crystal, case, method, remark, "core-level Ru 3d5/2 binding energy (from the Fermi level, calibrated to one measured line) [eV]", core-level Ru 3d5/2 binding-energy shift (relative to the substrate's own line) [eV], initial-state part of the Ru 3d5/2 shift (relative to the substrate's own line) [eV], final-state (screening) part of the Ru 3d5/2 shift (relative to the substrate's own line) [eV]
bare Ru(0001) surface, "surface Ru atom (bonded to H and 9 Ru; level with the adsorbate-free surface's top heavy atom; one of 4 alike) beside reacted SiH3(NMe2) (split into C2H6NSi (on Ru) and 3 × H (on Ru)), surface coverage 0.99 nm⁻²", r2SCAN ΔSCF on r2SCAN+rVV10 geometries, "its lab check passed, but had no case like this; other products may be lower", 279.70, -0.30, -0.23, -0.07